Pca2₁ ZrO2 with 3.12% Ca on cation sites, compensated by vacancies on 1.56% of O sites, lattice-matched to the polar phase's (001) plane under -1% biaxial strain, own minimum-energy orientation, cation disorder from a single Zr31CaO63 SQS by r²SCAN+rVV10 -> Q_Bader(Ca), mean 1.58 e, Q_Bader(Zr), mean 2.69 e, Q_Bader(O), mean -1.35 e
polar orthorhombic (Pca21) HfO2 with Ca on 3.12% of the cation sites and compensating vacancies on 1.56% of the O sites, (001) film at +3% biaxial strain, one quasi-random Hf31CaO63 cell by r²SCAN+rVV10 -> Q_Bader(Ca), mean 1.59 e, Q_Bader(Hf), mean 2.73 e, Q_Bader(O), mean -1.37 e
antipolar Pbca phase of Hf0.5Zr0.5O2 with Ca substituted on 3.12% of the cation sites and 1.56% of the O sites vacant for charge compensation, lattice-matched to the polar phase's (001) plane under 0% biaxial strain, own minimum-energy orientation, cation disorder from a single Zr16Hf15CaO63 SQS by r²SCAN+rVV10 -> Q_Bader(Ca), mean 1.58 e, Q_Bader(Hf), mean 2.73 e, Q_Bader(Zr), mean 2.69 e, Q_Bader(O), mean -1.36 e